Si0.5Ge0.5(100)-2×1 capped with one Cl per dimer atom, etch step Cl2(g) → Cl (held as an anion, near the surface but with no covalent bond to it) + Cl (on the site's own Si and its neighbour Ge), with the surface's Si-Ge parted (the first reaction of Cl2 near the Si-Si back bond of (*Ge)(*GeCl)(*Si)SiCl), lateral cell area of 1.22 nm²
functional: RPBE//r2SCAN+rVV10
remark: not checked against measurements; one random arrangement of the alloy
adsorption energy E_ads prior to reaction, with negative values for exothermic adsorption: 0.12 eV
reaction energy referenced to the separated reactants: 0.70 eV

α-quartz SiO2(0001) with 9.7 F per nm², etch step (*O)2SiF2 + FNO(g) → (*O)SiF3 + *ONO (FNO breaking the Si-O back bond), 1.44 nm² cell
functional: HSE06-D3(BJ)//r2SCAN+rVV10 with a CCSD(T) cluster correction
remark: not checked against measurements
adsorption energy ΔE_ads of the unreacted species (more negative = more strongly bound): -0.15 eV
ΔE_rxn from isolated reactants to product: 0.30 eV

fluorinated anatase TiO2(001), with 4.7 terminal F per nm², etch step HBr(g) → Br (on 1 Ti) + H (on 1 O) (HBr splitting its H-Br bond, starting over Ti and O), lateral cell area of 1.28 nm²
functional: HSE06-D3(BJ)//r2SCAN+rVV10
remark: not checked against measurements
adsorption energy E_ads prior to reaction, with negative values for exothermic adsorption: -0.37 eV
reaction energy referenced to the separated reactants: -0.75 eV

NH2/NH-terminated a-Si3N4 (4.3 NH2 nm⁻², 4.3 NH nm⁻²), etch step (*N)2SiF2 + H2O(g) → (*N)SiF2(OH) + *NH (H2O breaking the Si-N back bond; once the site has reacted with 1 HF; the site also has a dative bond to *NH), at the Si that starts bonded to F at 1.64, F at 1.68, N at 1.86, N at 1.96 and N at 1.97 Å, whose 1.96 Å bond breaks, 1.16 nm² cell
functional: rev-vdW-DF2//r2SCAN+rVV10
remark: not checked against measurements; one patch of a glass that a learned potential made; one site of one small amorphous model; the surface is metastable, as it has a lower form
adsorption energy ΔE_ads of the unreacted species (more negative = more strongly bound): -0.70 eV

clean Ge(001)-2×1 with +1.5% in-plane biaxial strain, reaction SiH4(g) → SiH3* + H* (dissociative adsorption) at the two atoms of one dimer (bare Ge and bare Ge), 2.64 nm² slab cell
functional: r2SCAN+rVV10
remark: not checked against measurements
E_ads of the unreacted molecule (negative = bound): -0.37 eV
energy of reaction, from isolated reactants to product: -1.55 eV

Si(001)-2×1, clean, simulated with four surface dimers per cell, reaction Si2H6(g) → Si2H5* + H* (dissociative adsorption) at the two atoms of one dimer (bare Si and bare Si), 1.18 nm² slab cell
functional: rev-vdW-DF2//r2SCAN+rVV10
remark: not checked against measurements
E_ads of the unreacted molecule (negative = bound): -0.52 eV
energy of reaction, from isolated reactants to product: -2.31 eV

amorphous AlOF, ligand transfer F* + AlCl(CH3)2 → CH3* + AlFCl(CH3), which hands CH3 to a top Al atom (originally bonded to 4 F and 2 O), 1.39 nm² cell
functional: rev-vdW-DF2//r2SCAN+rVV10
remark: not checked against measurements; one site of one small amorphous model; other bonds change too; the starting site has a lower form
adsorption energy E_ads prior to reaction, with negative values for exothermic adsorption: -1.66 eV

bare (001) surface of monoclinic WO3, etch step CH3F(g) → CH3 (on 1 O) + F (on 1 W) (CH3F breaking its C-F bond), lateral cell area of 1.08 nm²
functional: ωB97M-V//r2SCAN+rVV10
remark: not checked against measurements
adsorption energy E_ads prior to reaction, with negative values for exothermic adsorption: -0.76 eV
reaction energy referenced to the separated reactants: -0.69 eV

adsorbate-free Si(001)-(2×1) with one P atom immediately below the reaction site, reaction AsH3(g) → AsH2* + H* (dissociative adsorption) at the two atoms of one dimer (bare Si and bare Si), 2.36 nm² slab cell
functional: HSE06-D3(BJ)//r2SCAN+rVV10
remark: not checked against measurements; its electronic state is in doubt; the adsorbed state is at another site
E_ads of the unreacted molecule (negative = bound): -1.20 eV

otherwise H-covered 4H-SiC(0001), reaction H(g) + CH3* → CH4(g) (abstraction by a radical) at a surface Si atom, a neighbouring Si bears H, 0.98 nm² cell
functional: HSE06-D3(BJ)//r2SCAN+rVV10
remark: not checked against measurements
E_ads of the unreacted molecule (negative = bound): -0.02 eV
reaction energy with both reactants and products at infinite separation: -0.75 eV
reaction energy ΔE, separated reactants → adsorbed products (before desorption): -0.89 eV
energy of desorption of the gaseous product: 0.14 eV

clean Al0.5Ga0.5As (110) facet, reaction PH3(g) → PH2* + H* (dissociative adsorption; PH2 goes to the Ga atom and H to the As atom) at two bonded surface atoms (bare Ga and bare As), 1.36 nm² slab cell
functional: ωB97M-V//r2SCAN+rVV10
remark: not checked against measurements; one random arrangement of the alloy
E_ads of the unreacted molecule (negative = bound): -0.79 eV
energy of reaction, from isolated reactants to product: -0.53 eV

fluorinated bixbyite In2O3(111) surface with 3.4 bridging F/nm², etch step *InF2 + HF(g) → *InF2-F + H (on 1 O) (HF splitting its H-F bond), periodic slab with a lateral area of 1.78 nm²
functional: rev-vdW-DF2//r2SCAN+rVV10
remark: not checked against measurements
adsorption energy ΔE_ads of the unreacted species (more negative = more strongly bound): -0.94 eV
ΔE_rxn from isolated reactants to product: -0.86 eV

chlorinated α-Al2O3(0001), with 5.1 terminal Cl and 5.1 bridging OH per nm², etch step *AlCl + *OH + HCl(g) → *AlCl-Cl + H2O(g) (HCl turning OH into H2O), lateral cell area of 1.37 nm²
functional: HSE06-D3(BJ)//r2SCAN+rVV10
remark: not checked against measurements
adsorption energy E_ads prior to reaction, with negative values for exothermic adsorption: -0.21 eV
energy of the separated products relative to the separated reactants: 0.98 eV

m-HfO2(-111) (clean), reaction HfCl4 → HfCl3* + Cl* (dissociative adsorption), 1.31 nm² slab cell
functional: r2SCAN+rVV10
remark: not checked against measurements
E_ads of the unreacted molecule (negative = bound): -3.48 eV
energy of reaction, from isolated reactants to product: -3.12 eV

Si(001) 2×1 surface, H-terminated away from the reaction site, with one Ga atom immediately beneath the site, reaction SiHCl3(g) → SiHCl2* + Cl* (dissociative adsorption) at the two atoms of one dimer (bare Si and bare Si), 2.36 nm² slab cell
functional: RPBE//r2SCAN+rVV10
remark: not checked against measurements
E_ads of the unreacted molecule (negative = bound): 0.27 eV
energy of reaction, from isolated reactants to product: -1.06 eV

fluorinated β-Ga2O3(010) with 11.6 F/nm², ligand transfer F* + HI → I* + HF, which hands I to a top Ga atom (originally bonded to 3 F and 2 O), lateral cell area of 1.37 nm²
functional: RPBE//r2SCAN+rVV10
remark: not checked against measurements; the surface is metastable, as it has a lower form
adsorption energy E_ads prior to reaction, with negative values for exothermic adsorption: -0.16 eV
reaction energy before product desorption, relative to the separated reactants: -0.46 eV
energy of the separated products relative to the separated reactants, in the most stable surface configuration found: -0.49 eV